{"formula": "Pd5Zn2Al", "sg": "I4/mmm", "xc": "HSE06", "electronic density of states near the Fermi level (within about 0.2 eV) [states/eV per atom]": 0.217}
{"formula": "Cs2CaCl2I2", "sg": "I4/mmm", "case": "(100) surface, 13.5 Å film", "xc": "r2SCAN+D4", "specific surface energy [J/m2]": 0.2}
{"formula": "ScInZnSe3", "sg": "Cmcm", "xc": "optPBE-vdW", "remark": "doubtful: it includes the strain energy of another functional's geometry", "formation enthalpy [eV atom⁻¹]": -1.0}
{"formula": "iron difluoride", "sg": "Pbcn", "experiment": "FeF2 (amorphous): saturation moment per atom = 1.3 μB (film, approximate; saturated at high field, below 21 K, magnetization)", "xc": "r²SCAN", "remark": "not the ground state", "total magnetic moment per atom [μB/atom]": 1.3}
{"formula": "Ta3V2C5", "sg": "I4/mmm", "case": "(110) surface, 8.7 Å film", "xc": "r2SCAN+SOC", "remark": "doubtful: it includes the strain energy of another functional's geometry", "specific surface energy [J/m2]": 1.5}
{"formula": "MgPd2Ga", "sg": "Fm-3m", "case": "(1 1 0)-oriented surface, 6.5 Å slab", "xc": "BLYP", "electronic density of states near the Fermi level (within about 0.2 eV) [states/eV per atom]": 0.428}
{"formula": "ruthenium dinitride", "sg": "Pnnm", "case": "(0 0 1)-oriented surface, 6.7 Å slab", "xc": "r2SCAN+SOC", "specific surface energy [J/m2]": 1.6}
{"formula": "Ta2Mo3", "sg": "R-3m", "case": "(0001)-oriented surface, 18.5 Å slab", "xc": "WC", "electronic density of states near the Fermi level (within about 0.2 eV) [states/eV per atom]": 0.733}
{"formula": "Hf2Ta2NbC5", "sg": "I4/mmm", "case": "(001) surface, 11.2 Å film", "xc": "HSE06", "remark": "doubtful: it includes the strain energy of another functional's geometry", "specific surface energy [J/m2]": 1.8}
{"formula": "W2S3Te", "sg": "C2/m", "case": "sheet, 3 layers", "xc": "LDA", "remark": "doubtful", "E_vac − E_CBM [eV]": 4.6}
{"formula": "Ti3Pt2NiSi3", "sg": "Imm2", "case": "(010) surface, 12.2 Å film", "xc": "r²SCAN", "specific surface energy [J/m2]": 2.2}
{"formula": "TiNbGe", "sg": "P-62m", "xc": "PBEsol", "electronic density of states near the Fermi level (within about 0.2 eV) [states/eV per atom]": 0.754, "Hill shear modulus [GPa]": 84.57, "Hill Young's modulus E_H [GPa]": 218.1, "elastic modulus C11 [GPa]": 279.4, "elastic modulus C12 [GPa]": 114.8, "elastic modulus C13 [GPa]": 130.7}